Calculated properties

crystal  space group  system  method  remark  result
WIr2Al8  Immm  (001) face, 5.5 Å thick film  HSEsol+SOC  -  DOS within ~0.2 eV of EF 0.411 states/eV per atom
orthorhombic zinc silicon nitride  -  Mg_Zn defect, 1 out of 8  DFT-HSE06  -  lattice constant a 5.243 Å; cell parameter along the b axis 6.285 Å; cell parameter along the c axis 5.015 Å; doped-site bond distance d_avg, averaged over the 4 nearest neighbours 2.068 Å; relative change in volume per atom 0.318 %
Ti4VGe3  I4/mcm  -  SevenNet-0 (machine-learned potential)  -  atomic volume 16 Å^3/atom
FeRh3Al2  P4/mmm  -  SOGGA  -  DOS within ~0.4 eV of EF 0.534 states/eV per atom; near-EF spin polarization -54.44 %; largest on-site spin moment 3.153 Bohr magnetons
Pd7SnP2Te2  I4/mmm  As_Te defect, 1 out of 4  DFT-HSE06  -  ΔE_sub 0.6 eV
Sr2Au3Ga4Bi  P-4m2  neutral Vac_Au defect (8-fold site), cell size N_atoms = 30  DFT-r2SCAN  -  mean outward relaxation of the nearest neighbours around the defect 0.101 Å; largest displacement magnitude among host-lattice atoms 0.346 Å
Hf5IrGa2  Fmmm  neutral Xe_i defect, cell size N_atoms = 32  DFT-HSE06  -  DOS within ~0.4 eV of EF 0.625 states/eV per atom
Ga5AlPSb5  P1  As_Sb defect (site 5 of 5), 1 out of 10  r2SCAN+SOC  doubtful: it includes the strain energy of another functional's geometry  ΔE_sub -0.6 eV
NaAlH4  I41/a  neutral Na vacancy, 60-atom cell, from the pure elements  PET-OMat-S (machine-learned potential)  -  ΔEf 1.8 eV
Sr3GeO5  I4/mcm  Si_Ge defect, 1 out of 4  DFT-HSE06  -  theoretical maximum bandgap in the neighbourhood of the Fermi energy 4.630 eV; theoretical ε(lowest unoccupied) − ε(highest occupied) 4.630 eV
La2Pd4AgSi3  P-4m2  Au substituting for Pd (site 2 of 3), 1 in 16  MS0  doubtful: it includes the strain energy of another functional's geometry  ΔE_sub 0.4 eV
NiCu8  I4/mmm  (001) surface, 3.6 Å film  DFT-PBEsol  -  surface formation energy 1.9 J m⁻²